Computed values

the gas-phase insertion Ta(CH3)3Cl2 + SiCl2 → Ta(SiCl2CH3)(CH3)2Cl2 by ωB97X-D3(BJ) => Ta-C distance (broken bond, in the product) 3.99 Å, Ta-C Mayer bond order (broken bond, in the product) 0.00, Ta-Si distance (new bond in the product) 2.58 Å, Ta-Si Mayer bond order (new bond in the product) 0.88, Si-C distance (new bond in the product) 1.85 Å, Si-C Mayer bond order (new bond in the product) 1.18
formation of Ta(N(CH3)2)(CH3)2Cl2 and SiH3CH3 from Ta(CH3)3Cl2 and SiH3N(CH3)2 by gas-phase ligand exchange by ωB97X-D3(BJ) => Ta-C distance (reacting bond in the first reactant) 2.14 Å, Ta-C Mayer bond order (reacting bond in the first reactant) 1.10, Hirshfeld charge on the Ta in the first reactant 0.68 e, Si-N distance (reacting bond in the second reactant) 1.72 Å, Si-N Mayer bond order (reacting bond in the second reactant) 1.11, Hirshfeld charge on the Si in the second reactant 0.34 e
the gas-phase protolysis Ta(CH3)(OH)2Cl2 + H2O → Ta(OH)3Cl2 + CH4 by ωB97X-D3(BJ) => Ta-C distance (reacting bond in the first reactant) 2.12 Å, Ta-C Mayer bond order (reacting bond in the first reactant) 1.12, Hirshfeld charge on the Ta in the first reactant 0.73 e, H-O distance (reacting bond in the second reactant) 0.96 Å, H-O Mayer bond order (reacting bond in the second reactant) 1.00
reactant-side complex (gas-phase protolysis, Ta(CH3)3Cl2 + HI → Ta(CH3)2Cl2I + CH4), singlet by ωB97X-D3(BJ) => Ta-C distance (bond that the reaction breaks) 2.14 Å, Ta-C Mayer bond order (bond that the reaction breaks) 1.12, H-I distance (bond that the reaction breaks) 1.61 Å, H-I Mayer bond order (bond that the reaction breaks) 0.96, Ta-I distance (bond that the reaction forms) 4.33 Å, Ta-I Mayer bond order (bond that the reaction forms) 0.06